Simulation summary

DFT-HSE06 gives ZnGeN2 (zinc germanium nitride) [I-42d] a conduction-band effective mass of 0.21 mₑ.
DFT-r2SCAN predicts that Ag2 Hf1 Hg1 S1 Te3 [Cm] has a conduction-band effective mass of 0.35 mₑ.